Calculated properties

Calculations on La₂Rh₄FeAs₃ (P4̄m2, No. 115) with DFT (PBEsol) yield an elastic modulus C13 of 125.8 GPa, an elastic modulus C33 of 233.3 GPa, an elastic modulus C44 of 70.25 GPa, a highest spin magnetic moment among all atomic sites of 2.706 μB, a VRH Poisson's ratio of 0.324 and a longitudinal acoustic velocity (polycrystalline average) of 5.092 km s⁻¹. Calculations on MoAlGe (I4mm, No. 107) with HSE06 hybrid DFT yield an elastic modulus C13 of 99.52 GPa, an elastic modulus C33 of 311.9 GPa, an elastic modulus C44 of 163.9 GPa and a VRH Poisson's ratio of 0.251.